| Compound | Space group | System | Method | Remark | Result |
|---|---|---|---|---|---|
| Ca2MgMoO6 | Fm-3m | - | DFT-PBEsol | doubtful | hole mass (harmonic mean over directions) 1.277 m_e |
| pyrite PdN₂ | Pa3̄ | (001) facet, 9.7 Å thick layer | DFT-PBEsol | doubtful: the cells may differ in a second way, such as a distortion that only some of them made, so their differences needn't come from the stated change | surface energy -0.65 J/m² |
| TiMn₄Sn | F4̄3m | Vac_Ti⁰, calculated in a cell of 24 atoms | DFT (r2SCAN) | doubtful | density of states within about 0.4 eV of the Fermi level 1.108 states/eV per atom; spin polarisation near the Fermi level 20.34 %; net spin moment of the cell 22.74 μB; largest spin moment on one atom 1.758 μB |
| PtPd₂Te₃Se₃ | R3 | 2D sheet, number of layers: 3 | HSE06+D3(BJ) | doubtful: this k-mesh is coarse for a metal | work function 4.49 eV |
| Be₁₂Ti | C2/m | Vac_Be⁰ (10-fold site), calculated in a cell of 26 atoms | DFT-PBEsol | doubtful: it relaxed to a cell whose proportions differ from the given one's by over 8% | density of states within about 0.4 eV of the Fermi level 0.221 states/eV per atom |
| C11b Ti₂Pd | - | Bi_Ti, with 25% bismuth | DFT-PBEsol | - | density of states within about 0.4 eV of the Fermi level 0.978 states/eV per atom |
| ZrAuNi4 | F-43m | - | DFT-PBEsol | - | formation energy -0.48 eV per atom |
| TiNb₃C₂P₂ | P3m1 | (112̄0) facet, 6.5 Å thick layer | HSE12s | - | calculated band gap 0.00 eV |
| WTi₅C₄Si₂ | P3m1 | Vac_Ti⁰ (site 3 of 5), 48-atom supercell, elemental reference states | GAM | doubtful: it includes the strain energy of another functional's geometry | formation energy 6.02 eV |
| Hf2VC3 | I4/mmm | - | DFT-PBEsol | - | volume 11.2 Å³ per atom |
| La₂Sb | Pnma | (001) facet, 21.0 Å thick layer | WC | - | work function 2.20 eV |
| NaSrVF₆ | P312 | Fᵢ⁰, calculated in a cell of 27 atoms | r2SCAN+D3(BJ) | - | net spin moment of the cell 5 μB; largest spin moment on one atom 1.427 μB |
| AgCuS | Cmcm | Br substituting for S, 1 in 8 | DFT-PBEsol | - | substitution energy 1.27 eV |
| CrB-type ScSi | - | Hf_Sc, on 1 of 14 sublattice sites | r2SCAN-L | doubtful: it includes the strain energy of another functional's geometry | substitution energy 0.18 eV |
| MgCdZn₂O₄ | P4̄2m | Cd_Zn⁰, calculated in a cell of 32 atoms | DFT (r2SCAN) | - | mean outward shift of the defect site's first shell of neighbours 0.189 Å; largest shift of a host atom 0.189 Å |
| LiNi₂Si | - | film with its surfaces parallel to the (110) planes, roughly 10 Å in thickness, outermost Li sites occupied by Mg | DFT-PBEsol | - | mean distance to the nearest neighbour 2.347 Å; height between the outermost atoms 9.171 Å; distance from a replaced site to the nearest atom of the rest of the film 2.567 Å |